Simulation summary

At the HSE06 on r2SCAN geometries level, a Zn atom (bonded to 4 O at 1.91 to 2.02 Å) in amorphous Ga-Zn oxide (Ga:Zn = 5:1) (defect-free, quenched sample 5) (remark: such values missed their lab check; a learned potential made the glass) shows a quadrupole coupling C_Q of ⁶⁷Zn of 19.7 MHz. At the HSE06 on r2SCAN geometries level, a Zn atom (bonded to 4 O; 3.41 Å from the defect) at an O vacancy (charge +2; the missing O was bonded to 4 In; nearest metals In at 2.1 Å, In at 2.2 Å, In at 2.5 Å, In at 2.6 Å and Zn at 3.4 Å) in a-InGaZnO (In:Ga:Zn = 10:1:1) (remark: such values missed their lab check; a learned potential made the glass) shows a quadrupole coupling C_Q of ⁶⁷Zn of 22.8 MHz. At the HSE06 on r2SCAN geometries level, a Zn atom (bonded to 5 O at 1.95 to 2.09 Å) in a-InGaZnO (In:Ga:Zn = 2:1:2) (sample 5, generated by quenching, no defect introduced) (remark: such values missed their lab check; a learned potential made the glass) shows a quadrupole coupling C_Q of ⁶⁷Zn of -6.3 MHz. According to r2SCAN, a Zn atom (bonded to 5 O; 3.80 Å from the defect) at an O vacancy holding one H (charge -1; as H on metal; the missing O was bonded to 4 Zn; nearest metals Zn at 1.7 Å, Zn at 1.8 Å, Zn at 1.9 Å, Zn at 2.1 Å and Zn at 3.2 Å) in amorphous oxide of In and Zn in the atomic ratio 1:5 (remark: such values missed their lab check; a learned potential made the glass; it may ionize in a larger cell; metals trap two of the electrons, and in HSE06 such forms are almost never as stable as charge +1) has a quadrupole coupling C_Q of ⁶⁷Zn of 20.4 MHz and a field-gradient asymmetry η of 0.64. At the LAK on r2SCAN geometries level, a Zn atom (bonded to 4 O; to 5 O without the defect; 2.68 Å from the defect) at an O vacancy holding two H (charge 0; as two H on metals; the missing O was bonded to 1 Ga and 3 Zn; nearest metals Ga at 1.6 Å, Zn at 2.1 Å, Zn at 2.2 Å, Zn at 2.7 Å and Zn at 3.4 Å) in a-InGaZnO (In:Ga:Zn = 1:3:6) (remark: such values missed their lab check; a learned potential made the glass) shows a quadrupole coupling C_Q of ⁶⁷Zn of 17.3 MHz. At the LAK on r2SCAN geometries level, a Zn atom (bonded to 3 O and 1 H; to 4 O without the defect; 1.90 Å from the defect) at an O vacancy holding one H (charge -1; as H on metal; the missing O was bonded to 1 Ga and 3 Zn; nearest metals Zn at 1.8 Å, Zn at 1.9 Å, Ga at 2.3 Å, Zn at 2.4 Å and Zn at 3.3 Å) in amorphous oxide of Ga and Zn in the atomic ratio 1:2 (remark: such values missed their lab check; a learned potential made the glass; metals trap two of the electrons, and in HSE06 such forms are almost never as stable as charge +1; includes a lasting rearrangement of the glass) shows a quadrupole coupling C_Q of ⁶⁷Zn of 32.4 MHz. At the HSE06 on r2SCAN geometries level, a Zn atom (bonded to 4 O; 3.88 Å from the defect) at an O vacancy (charge +2; the missing O was bonded to 4 Zn; nearest metals Zn at 2.3 Å, Zn at 2.4 Å, Zn at 2.6 Å, Zn at 3.3 Å and Zn at 3.4 Å) in amorphous oxide of Ga and Zn in the atomic ratio 1:5 (remark: such values missed their lab check; a learned potential made the glass) shows a quadrupole coupling C_Q of ⁶⁷Zn of -23.8 MHz. At the LAK on r2SCAN geometries level, a Zn atom (bonded to 4 O; 3.99 Å from the defect) at interstitial H (charge +1; as a hydroxyl; nearest metals Ga at 2.3 Å, Zn at 2.4 Å, Ga at 2.5 Å, Ga at 2.5 Å and Zn at 2.6 Å) in amorphous oxide of Ga and Zn in the atomic ratio 2:1 (remark: such values missed their lab check; a learned potential made the glass) shows a quadrupole coupling C_Q of ⁶⁷Zn of -24.8 MHz. According to r2SCAN, a Zn atom (bonded to 5 O; 3.78 Å from the defect) at interstitial H (charge -1; as a hydroxyl; nearest metals Ga at 2.5 Å, In at 2.7 Å, In at 2.8 Å, In at 3.2 Å and Ga at 3.2 Å) in a-InGaZnO (In:Ga:Zn = 1:4:1) (remark: such values missed their lab check; a learned potential made the glass; metals trap two of the electrons, and in HSE06 such forms are almost never as stable as charge +1) has a quadrupole coupling C_Q of ⁶⁷Zn of -29.1 MHz and a field-gradient asymmetry η of 0.42. At the r2SCAN level, a Zn atom (bonded to 4 O; 3.25 Å from the defect) at interstitial H (charge +1; as a hydroxyl; nearest metals Zn at 2.4 Å, In at 2.5 Å, Zn at 2.5 Å, In at 2.6 Å and Zn at 2.7 Å) in a-InGaZnO (In:Ga:Zn = 1:1:4) (remark: such values missed their lab check; a learned potential made the glass; includes a lasting rearrangement of the glass) shows a quadrupole coupling C_Q of ⁶⁷Zn of 36.6 MHz and a field-gradient asymmetry η of 0.39. According to HSE06 on r2SCAN geometries, a Zn atom (bonded to 4 O; 3.68 Å from the defect) at an O vacancy (charge +2; the missing O was bonded to 2 In and 1 Ga; nearest metals In at 2.2 Å, Ga at 2.8 Å, In at 3.0 Å, Zn at 3.2 Å and Ga at 3.3 Å) in amorphous In-Ga-Zn oxide (In:Ga:Zn = 1:3:2) (remark: such values missed their lab check; a learned potential made the glass) has a quadrupole coupling C_Q of ⁶⁷Zn of 26.8 MHz. According to HSE06 on r2SCAN geometries, a Zn atom (bonded to 5 O; 3.86 Å from the defect) at interstitial H (charge -1; as H on metal; nearest metals Zn at 1.6 Å, In at 1.9 Å, Zn at 2.1 Å, Zn at 2.6 Å and Zn at 3.2 Å) in amorphous oxide of In and Zn in the atomic ratio 1:2 (remark: such values missed their lab check; a learned potential made the glass; usually not the lowest form at this charge) has a quadrupole coupling C_Q of ⁶⁷Zn of -30.4 MHz.